First-principles data

ZnK2F4 (space group I4/mmm)
functional: r²SCANh
computed largest gap near EF: 6.278 eV
computed E_LUMO − E_HOMO: 6.278 eV

HgCu2Br3I (space group P1)
functional: HSE06
computed largest gap near EF: 1.596 eV
computed E_LUMO − E_HOMO: 1.596 eV

BaAu2SiS3Se (space group P1), Mg substituting for Au (next to 2 S), 25% Mg
functional: HSE06
computed largest gap near EF: 1.299 eV
computed E_LUMO − E_HOMO: 0.000 eV

CsCl-type BaTe
functional: HSE06
computed largest gap near EF: 1.491 eV
computed E_LUMO − E_HOMO: 1.491 eV

GaHg2AgS4 (space group I-42m), Pb_Ag, 1-in-4 replacement
functional: HSE06
computed largest gap near EF: 0.776 eV
computed E_LUMO − E_HOMO: 0.000 eV

Ga3Se2S (space group P3m1), P_Se (site 4 of 4), 1-in-12 replacement
functional: HSE06+D3(BJ)
remark: doubtful: the cells may be in different spin or electronic states, so their differences needn't come from the stated change
computed largest gap near EF: 1.045 eV

Zn2CdMg2S5 (space group I-4m2), As_S (next to 2 Cd and 2 Mg), 1-in-25 replacement
functional: HISS
remark: doubtful
computed largest gap near EF: 1.728 eV

TiZr2Pb3O9 (space group Cm), Bi_Zr, 1-in-6 replacement
functional: HSE06
computed largest gap near EF: 1.871 eV
computed E_LUMO − E_HOMO: 1.193 eV
M_tot per cell: 1 μ_B
highest spin magnetic moment among all atomic sites: 0.180 μ_B

PtTeCl2 (space group P2_1/m), O_Cl (1-fold site), 1-in-16 replacement
functional: DD-RSH-CAM
remark: doubtful
computed largest gap near EF: 1.208 eV

Ga2ScN3 (space group Cmc2_1)
functional: vdW-DF-cx
computed largest gap near EF: 2.477 eV
computed E_LUMO − E_HOMO: 2.477 eV

Zn2Mg2Se3Te (space group Cm), neutral V_Mg (site 1 of 2), supercell of 32 atoms
functional: HSE06
remark: doubtful: the moment doesn't fit the electron count, so bands are partly filled on this k-mesh
computed largest gap near EF: 2.044 eV
computed E_LUMO − E_HOMO: 0.000 eV
M_tot per cell: 1.5 μ_B
highest spin magnetic moment among all atomic sites: 0.538 μ_B

pyrite-type PdN2 (space group Pa-3)
functional: HISS
remark: doubtful: the k-points may have missed a band edge, or a crossing of bands
computed largest gap near EF: 0.360 eV
computed E_LUMO − E_HOMO: 0.360 eV